Computed values

With DFT-PBEsol, we obtain for a (100) slab of Au1 Ca3 (#62) (slab thickness = 7.8 Å) an E_vac − EF of 2.56 eV. Calculations on a neutral oxygen interstitial defect in Al2 N1 P1 (#156) (biaxially strained by -2% in the (0001) plane (ordered-cell indices), supercell of 36 atoms, chemical potentials of the pure elements) with LAK (remark: doubtful: it includes the strain energy of another functional's geometry) yield an E_f of -2.11 eV. Calculations on a (11-20) slab of ordered In0.8Al0.2P (#160) (slab thickness = 6.2 Å) with DFT-PBE yield a conduction band minimum below the vacuum level of 4.59 eV. With PBE+D3(BJ), we obtain for Se1 Te1 Zr1 (#156) a mean atomic volume of 26.5 Å³ per atom. With DFT-PBEsol, we obtain for germanium on the indium site in ordered Sc0.5In0.5N (#166) (biaxial ε∥ = -2% in (0001) ({111} in cubic indices), 1/7 substitution) a substitutional energy of 0.99 eV. Calculations on the (100) surface of ZrTiPt2Si2 (Pmn21) (3.9 Å film) with DFT (LDA) (remark: doubtful: it includes the strain energy of another functional's geometry) yield a surface energy γ of 2.56 J m⁻². Calculations on ZrCuSiP (P4/nmm) with DFT-r2SCAN yield a DOS within ~0.4 eV of EF of 0.161 states/eV per atom. Calculations on Co substituting for Pt (site 2 of 3) in Pt3PdSi4 (Pm) (under +1.5% of biaxial strain in the (010) plane (on the ordered crystal's own axes), 8.33% Co) with DFT (LDA) yield a DOS within ~0.4 eV of EF of 0.262 states/eV per atom.